Calculated properties

Calculations on SnSi5Ge5C (Pm) ([100] axis strained uniaxially by +1%) with GFN1-xTB (tight binding) yield a mean density of states in a window of roughly ±0.4 eV centred on E_F of 0.150 states/eV per atom, a ΔE vs. the undeformed cell of 0.606 meV atom⁻¹ and a uniaxial tensile stress (negative in compression) of 0.917 GPa.
When Mn3AgN (Pm-3m) is measured, the ordered moment is 3.1 μB (for Mn). With rVV10, we obtain for Mn3AgN (manganese silver nitride) (P-4m2) a mean density of states in a window of roughly ±0.4 eV centred on E_F of 0.851 states/eV per atom and a largest local spin magnetic moment μ_spin of 2.435 μB.
Calculations on HfTaMoC3 (hafnium tantalum molybdenum carbide) (P3m1) with PBEsol+SOC yield a mean density of states in a window of roughly ±0.4 eV centred on E_F of 0.391 states/eV per atom.
Calculations on In2GaTe2S2 (Pm) ([100] axis strained uniaxially by +1%) with PBE+D3(BJ) yield a mean density of states in a window of roughly ±0.4 eV centred on E_F of 0.270 states/eV per atom, a ΔE vs. the undeformed cell of 0.242 meV atom⁻¹ and a uniaxial tensile stress (negative in compression) of 0.328 GPa.
Calculations on intermetallic Pt2NiCu9 (P4/mmm) with optB86b-vdW (remark: doubtful) yield a mean density of states in a window of roughly ±0.4 eV centred on E_F of 0.465 states/eV per atom.
Calculations on Sc2TaNbRu4Si4 (Pm) (+2.25% shear strain between [001] and [100]) with DFT-PBE yield a mean density of states in a window of roughly ±0.4 eV centred on E_F of 0.571 states/eV per atom, a ΔE vs. the undeformed cell of 2.025 meV atom⁻¹ and a tangential stress of 1.856 GPa.
Calculations on Hf3V2Se8Te2 (P3m1) ([1-100] axis strained uniaxially by -0.75%) with PBE+D3(BJ) yield a mean density of states in a window of roughly ±0.4 eV centred on E_F of 0.482 states/eV per atom, a spin polarisation near the Fermi level of 54.05 %, a largest local spin magnetic moment μ_spin of 1.328 μB, a ΔE vs. the undeformed cell of 0.329 meV atom⁻¹ and a uniaxial tensile stress (negative in compression) of -0.590 GPa.
Calculations on intermetallic Ta2MoCo9 (R3m) (ε_biax = -1.6% in the (0001) plane) with revPBE yield a mean density of states in a window of roughly ±0.4 eV centred on E_F of 0.921 states/eV per atom.
Calculations on VTaGe4 (vanadium tantalum germanide) (Pmc21) with DFT-PBEsol yield a mean density of states in a window of roughly ±0.4 eV centred on E_F of 0.569 states/eV per atom.
Calculations on TiHf2NbO8 (titanium hafnium niobium oxide) (Cmm2) with DFT-r2SCAN yield a mean density of states in a window of roughly ±0.4 eV centred on E_F of 0.255 states/eV per atom, a spin polarisation near the Fermi level of 74.59 % and a largest local spin magnetic moment μ_spin of 0.590 μB.
Calculations on HfCo6Ge6 (P6/mmm) (+2.4% biaxial strain in the (0001) plane, other dimensions held) with DFT-PBEsol yield a mean density of states in a window of roughly ±0.4 eV centred on E_F of 0.752 states/eV per atom and a mean in-plane normal stress in the tension-positive convention of 8.939 GPa.
With LAK, we obtain for La3BiAl2O9 (lanthanum bismuth aluminum oxide) (P4/mmm) (remark: doubtful) a mean density of states in a window of roughly ±0.4 eV centred on E_F of 0.215 states/eV per atom.
Calculations on Ti3CoSi8 (titanium cobalt silicide) (Pm-3m) (at the lattice parameters of CoNi3Si8) with WC yield a mean density of states in a window of roughly ±0.4 eV centred on E_F of 0.570 states/eV per atom.
Calculations on Ag5Pb2O6 (silver lead oxide) (P-31m) (under +4.5% shear between [0001] and [11-20]) with DFT-PBEsol yield a mean density of states in a window of roughly ±0.4 eV centred on E_F of 0.110 states/eV per atom, a ΔE vs. the undeformed cell of 0.826 meV atom⁻¹ and a tangential stress of 0.397 GPa.
Calculations on ordered Ta0.5Nb0.5WSi4 (Cmm2) (ordered Cmm2 structure with 50% unlike-atom pairs) with DFT-PBEsol yield a mean density of states in a window of roughly ±0.4 eV centred on E_F of 0.247 states/eV per atom.
Calculations on Al3N2P (P3m1) with DFT-PBEsol yield a mean density of states in a window of roughly ±0.4 eV centred on E_F of 0.069 states/eV per atom.
Calculations on CuRh2O4 (Fd-3m) (+1% biaxial strain in the (001) plane) with DFT-PBEsol (remark: doubtful) yield a mean density of states in a window of roughly ±0.4 eV centred on E_F of 0.647 states/eV per atom and a spin polarisation near the Fermi level of -25.64 %.
Calculations on Co3C (Pnma) with DFT (LDA) yield a mean density of states in a window of roughly ±0.4 eV centred on E_F of 1.204 states/eV per atom, a spin polarisation near the Fermi level of -44.04 % and a largest local spin magnetic moment μ_spin of 0.942 μB.
Calculations on C36 TaCo2 with DFT-r2SCAN yield a mean density of states in a window of roughly ±0.4 eV centred on E_F of 1.228 states/eV per atom, a spin polarisation near the Fermi level of -10.12 % and a largest local spin magnetic moment μ_spin of 1.456 μB.
With DFT (LDA), we obtain for ordered VWSe3.5Te0.5 (P3m1) (at the lattice parameters of Ta2W2Se7Te) a mean density of states in a window of roughly ±0.4 eV centred on E_F of 0.391 states/eV per atom.
With MS2, we obtain for intermetallic MoTa3Co8 (P3m1) a mean density of states in a window of roughly ±0.4 eV centred on E_F of 1.275 states/eV per atom.
With DFT-r2SCAN, we obtain for ZrCo6Ge3Si3 (P-6m2) (ε_biax = +2.4% in the (0001) plane) (remark: doubtful: the average over energy may be far from the value at the Fermi level itself, and can even change the other way) a mean density of states in a window of roughly ±0.4 eV centred on E_F of 0.557 states/eV per atom.
Calculations on YBiTe2 (yttrium bismuth telluride) (P3m1) (under +1.8% shear between [1-100] and [0001]) with DFT (LDA) (remark: doubtful) yield a mean density of states in a window of roughly ±0.4 eV centred on E_F of 0.491 states/eV per atom.
Calculations on HfWN2 (C2/m) with rev-vdW-DF2 yield a mean density of states in a window of roughly ±0.4 eV centred on E_F of 0.327 states/eV per atom.
Calculations on W2MoReS8 (tungsten molybdenum rhenium sulfide) (P3m1) (at 4 gigapascals) with PBE+D3(BJ) yield a mean density of states in a window of roughly ±0.4 eV centred on E_F of 0.238 states/eV per atom.
Calculations on AlB2P3 (P3m1) with DFT-r2SCAN (remark: doubtful: the average over energy may be far from the value at the Fermi level itself, and can even change the other way) yield a mean density of states in a window of roughly ±0.4 eV centred on E_F of 0.189 states/eV per atom.
Calculations on PbGe7 (Pmm2) with PBEsol+D3(BJ) yield a mean density of states in a window of roughly ±0.4 eV centred on E_F of 0.124 states/eV per atom.
Calculations on Al3O4 (aluminum oxide) (Imma) with optB86b-vdW yield a mean density of states in a window of roughly ±0.4 eV centred on E_F of 0.174 states/eV per atom.
Calculations on Ru3AuAlB7 (ruthenium gold aluminum boride) (Pm) ((001) in-plane biaxial strain of +2%, no out-of-plane cell relaxation) with DFT-PBE yield a mean density of states in a window of roughly ±0.4 eV centred on E_F of 0.299 states/eV per atom.
Calculations on ordered PtGe0.125Si0.875 (Pm) (under +1.5% shear between [100] and [001]) with DFT-PBE yield a mean density of states in a window of roughly ±0.4 eV centred on E_F of 0.254 states/eV per atom.
Calculations on ordered W0.5Mo0.5Al5 (P312) (at 8 gigapascals) with DFT-PBEsol yield a mean density of states in a window of roughly ±0.4 eV centred on E_F of 0.179 states/eV per atom.
With DFT-r2SCAN, we obtain for intermetallic AuCuSn2 (P3m1) (ε_biax = -2.4% in the (0001) plane) a mean density of states in a window of roughly ±0.4 eV centred on E_F of 0.315 states/eV per atom and a mean in-plane normal stress in the tension-positive convention of -4.272 GPa.